DFT results

DFT (r2SCAN) run on Zr2Ir2Cd (Immm) finished: net magnetic moment = 0.00 μB per atom
DFT (PBEsol) run on Na7Lu8PdS16 (R3m) finished: net magnetic moment = 0.00 μB per atom
hybrid DFT (HSE06) run on Na7Lu8MgS16 (R-3m) finished: net magnetic moment = 0.00 μB per atom
DFT (r2SCAN) run on zinc-blende GaBi (F-43m) finished: net magnetic moment = 0.00 μB per atom
DFT (r2SCAN) run on Ga27As26Te (F-43m) finished: net magnetic moment = 0.00 μB per atom
DFT (r2SCAN) run on HfSi31 (I-43m, no. 217) finished: net magnetic moment = 0.00 μB per atom
DFT (r2SCAN) run on Zn16PoS15 (I-43m, no. 217) finished: net magnetic moment = 0.00 μB per atom
r2SCAN+rVV10 run on Heusler LiRhGa2 finished: net magnetic moment = 0.00 μB per atom
r2SCAN+rVV10 run on orthorhombic ruthenium diboride finished: net magnetic moment = 0.00 μB per atom
r2SCAN+rVV10 run on ThCr2Si2-type SrCo2Si2 finished: net magnetic moment = 0.00 μB per atom
r2SCAN+rVV10 run on orthorhombic osmium diboride (Pmmn, no. 59) finished: net magnetic moment = 0.00 μB per atom
r2SCAN+rVV10 run on CaRhSn2 (Cmcm) finished: net magnetic moment = 0.00 μB per atom